Simulation summary

* CaNi7Pt48SnZn7 (1 1 1) (space group F-43m): DFT (r2SCAN) (remark: on the Ni3Pt12Zn side of (111), O next to Ni and Pt, H to Pt) r2SCAN dissociative adsorption energy of H2O (adjacent fragments) -0.41 eV
* Bi2Ca2LaOSe5 (0001) (space group P3m1): DFT (r2SCAN) (remark: on the O side of (0001), O next to La, H to O) r2SCAN dissociative adsorption energy of H2O (adjacent fragments) -1.14 eV
* AlCoIr6 (1 1 2) (space group P4/mmm): DFT (r2SCAN) (remark: on (112), O next to Al and Ir, H to Ir) r2SCAN dissociative adsorption energy of H2O (adjacent fragments) -0.56 eV
* AlCo4Fe2PdPt8 (1 1 4) (space group P4/mmm): DFT (r2SCAN) (remark: on (114), O next to Fe, H to Co and Pt) r2SCAN dissociative adsorption energy of H2O (adjacent fragments) -1.18 eV
* B6Co14Fe3Ni6 (0001) (space group R-3m): DFT (r2SCAN) (remark: on (0001), O next to Co and Ni, H to Co, Fe and Ni) r2SCAN dissociative adsorption energy of H2O (adjacent fragments) -1.19 eV
* Nb6AgBi (space group Cmcm), (010) surface: DFT (r2SCAN) (remark: on (010), O next to Ag and Bi, H to Ag and Nb) r2SCAN dissociative adsorption energy of H2O (adjacent fragments) 1.26 eV
* BCTaW (0 1 0) (space group Cmcm): DFT (r2SCAN) (remark: on (010), O next to Ta, H to C) r2SCAN dissociative adsorption energy of H2O (adjacent fragments) -0.77 eV
* bilayer calcium ruthenate (Ca3Ru2O7) (space group Cmc21), (1 0 0)-oriented surface: DFT (r2SCAN) (remark: on (100), O next to Ca, H to O) r2SCAN dissociative adsorption energy of H2O (adjacent fragments) -1.30 eV